First-principles data

orthorhombic Cu4Mg2SiGeS8 in Amm2, orthorhombic was studied in TASK, where its computed band gap equals 1.88 eV.